1. short-circuited Au(001)/BaTiO3(001)/Au(001) capacitor with a tetragonal P4mm film, film: 16 cation layers, terminations: TiO2 (bottom) and BaO (top), electrodes: fcc Au strained to the film, model: abrupt single-domain, polarization: up, spontaneously reversed from down: RPBE on r2SCAN+rVV10 geometries (remark: the same calculation in HSE06 missed its lab check; sensitive to the k-mesh; a band edge is near the Fermi level in r2SCAN+rVV10, so carriers may spill into the film) n-type Schottky barrier with polarisation pointing away from the interface 0.13 eV, electron injection barrier at the electrode to which the polarization points 0.26 eV, Schottky barrier for holes Φ_Bp (P away from the contact) 1.78 eV, hole barrier Φ_h at the interface with positive bound polarization charge 1.65 eV
2. wurtzite Al0.67Sc0.33N(0001) capacitor with short-circuited Pt(111) electrodes, thickness 8 cation planes, cation-ordered alloy (zigzag chains of the less abundant cation), fcc-Pt strained in plane to the ferroelectric, atomically sharp interfaces, monodomain: PBEsol with a finer k-mesh on r2SCAN+rVV10 geometries (remark: the same calculation in HSE06 missed its lab check) n-type Schottky barrier with polarisation pointing away from the interface 1.54 eV, electron injection barrier at the electrode to which the polarization points 1.87 eV, Schottky barrier for holes Φ_Bp (P away from the contact) 1.32 eV, hole barrier Φ_h at the interface with positive bound polarization charge 0.99 eV
3. short-circuited Au(111)/HfO2(001)/Au(111) capacitor with a polar Pca2_1 film, 8 cation monolayers, single-domain state, abrupt contacts to face-centred cubic Au strained onto the film, P defined relative to centrosymmetric cubic fluorite: PBEsol with a finer k-mesh on r2SCAN+rVV10 geometries (remark: the same calculation in HSE06 missed its lab check; an electrode reconstructed) n-type Schottky barrier with polarisation pointing away from the interface 2.83 eV, electron injection barrier at the electrode to which the polarization points 2.83 eV, Schottky barrier for holes Φ_Bp (P away from the contact) 1.61 eV, hole barrier Φ_h at the interface with positive bound polarization charge 1.61 eV
4. P4mm KNbO3(001) ferroelectric capacitor with LaO-terminated LaNiO3(001) top and bottom electrodes in short circuit, 17-cation-layer film, NbO2 termination, LaNiO3 (cubic perovskite) strained to the film lattice, abrupt monodomain model: LDA on r2SCAN+rVV10 geometries (remark: the same calculation in HSE06 missed its lab check; sensitive to the k-mesh; carriers spilled into the film in r2SCAN+rVV10, so barriers and fields reflect a pinned band edge, not the interface; rough, as the potential in the film isn't linear) n-type Schottky barrier with polarisation pointing away from the interface -0.36 eV, electron injection barrier at the electrode to which the polarization points -0.41 eV, Schottky barrier for holes Φ_Bp (P away from the contact) 1.87 eV, hole barrier Φ_h at the interface with positive bound polarization charge 1.92 eV
5. ferroelectric Pca2_1 HfO2(001) film sandwiched between C-terminated TaC(111) electrodes under short-circuit conditions, 8 cation planes thick, rock-salt TaC strained to fit the film, single domain, polarization counted from cubic fluorite: r2SCAN+rVV10 (remark: the same calculation in HSE06 missed its lab check; an electrode reconstructed; an interface reacted) n-type Schottky barrier with polarisation pointing away from the interface 2.72 eV, electron injection barrier at the electrode to which the polarization points 3.17 eV, Schottky barrier for holes Φ_Bp (P away from the contact) 2.37 eV, hole barrier Φ_h at the interface with positive bound polarization charge 1.93 eV
6. short-circuited Pd(001)/PbTiO3(001)/Pd(001) capacitor with a tetragonal P4mm film, 17 cation planes thick, ending in TiO2, fcc Pd strained to fit the film, abrupt single-domain model: RPBE on r2SCAN+rVV10 geometries (remark: the same calculation in HSE06 missed its lab check; carriers spilled into the film in r2SCAN+rVV10, so barriers and fields reflect a pinned band edge, not the interface) n-type Schottky barrier with polarisation pointing away from the interface 0.90 eV, electron injection barrier at the electrode to which the polarization points -0.12 eV, Schottky barrier for holes Φ_Bp (P away from the contact) 0.83 eV, hole barrier Φ_h at the interface with positive bound polarization charge 1.86 eV
7. a shorted capacitor of tetragonal (P4mm) PbTiO3 (001) between Pt(001) electrodes, 13 cation planes thick, ending in PbO, fcc Pt strained to fit the film, abrupt single-domain model: PBEsol with a finer k-mesh on r2SCAN+rVV10 geometries (remark: the same calculation in HSE06 missed its lab check) n-type Schottky barrier with polarisation pointing away from the interface 1.10 eV, electron injection barrier at the electrode to which the polarization points 0.76 eV, Schottky barrier for holes Φ_Bp (P away from the contact) 0.59 eV, hole barrier Φ_h at the interface with positive bound polarization charge 0.93 eV
8. zero-bias (short-circuit) FE-Hf0.5Zr0.5O2(001) (Pca2_1) capacitor with two LaO-terminated LaNiO3(001) contacts, 8 cation planes thick, ordered alloy, cubic perovskite LaNiO3 strained to fit the film, abrupt single-domain model, polarization counted from cubic fluorite: RPBE on r2SCAN+rVV10 geometries (remark: the same calculation in HSE06 missed its lab check; the electrode is strained by up to 6.2%; an electrode reconstructed) n-type Schottky barrier with polarisation pointing away from the interface 2.73 eV, electron injection barrier at the electrode to which the polarization points 2.43 eV, Schottky barrier for holes Φ_Bp (P away from the contact) 1.39 eV, hole barrier Φ_h at the interface with positive bound polarization charge 1.69 eV
9. TaN(001)/Pca2_1-Hf0.5Zr0.5O2(001)/TaN(001) capacitor under short-circuit boundary conditions, 8 cation layers, ordered alloy, rock-salt TaN strained to match the film, abrupt interfaces, single domain, polarization referenced to cubic fluorite: TASK on r2SCAN+rVV10 geometries (remark: the same calculation in HSE06 missed its lab check; the electrode is strained by up to 6.9%) n-type Schottky barrier with polarisation pointing away from the interface 1.64 eV, electron injection barrier at the electrode to which the polarization points 1.19 eV, Schottky barrier for holes Φ_Bp (P away from the contact) 3.69 eV, hole barrier Φ_h at the interface with positive bound polarization charge 4.14 eV
10. wurtzite AlN(0001) capacitor with short-circuited W(110) electrodes, 12 cation layers thick, bcc W strained to match the film, abrupt interfaces, single domain: PBEsol with a finer k-mesh on r2SCAN+rVV10 geometries (remark: the same calculation in HSE06 missed its lab check) n-type Schottky barrier with polarisation pointing away from the interface 1.72 eV, electron injection barrier at the electrode to which the polarization points 2.45 eV, Schottky barrier for holes Φ_Bp (P away from the contact) 2.52 eV, hole barrier Φ_h at the interface with positive bound polarization charge 1.78 eV
11. short-circuited Pt(001)/BaTiO3(001)/Pt(001) capacitor with a tetragonal P4mm film, 13 cation planes thick, ending in BaO, fcc Pt strained to fit the film, abrupt single-domain model: PBEsol with a finer k-mesh on r2SCAN+rVV10 geometries (remark: the same calculation in HSE06 missed its lab check) n-type Schottky barrier with polarisation pointing away from the interface 0.47 eV, electron injection barrier at the electrode to which the polarization points 0.88 eV, Schottky barrier for holes Φ_Bp (P away from the contact) 1.37 eV, hole barrier Φ_h at the interface with positive bound polarization charge 0.96 eV
12. P4mm BaTiO3(001) ferroelectric capacitor with SrO-terminated SrRuO3(001) top and bottom electrodes in short circuit, 9 cation planes thick, ending in TiO2, cubic perovskite SrRuO3 strained to fit the film, abrupt single-domain model, polarity named as it started: r2SCAN+rVV10 (remark: the same calculation in HSE06 missed its lab check; the film is so thin that its interfaces distort its middle; the film lost most of its polarization as it relaxed) n-type Schottky barrier with polarisation pointing away from the interface 0.77 eV, electron injection barrier at the electrode to which the polarization points 0.69 eV, Schottky barrier for holes Φ_Bp (P away from the contact) 1.40 eV, hole barrier Φ_h at the interface with positive bound polarization charge 1.48 eV